revPBE+D3(BJ) run on Al3InGa2P3As3 (Cm, #8) finished: energy of mixing from AlGaPAs and AlInPAs in the R3m structure = -3.596 meV/atom